Within HSE06 hybrid DFT, Hg₉Be₂MgS₆Te₆ (Cm) is found to have a mixing energy relative to BeHg₃S₂Te₂ and MgHg₃S₂Te₂ in the R3m structure of -6.220 meV per atom.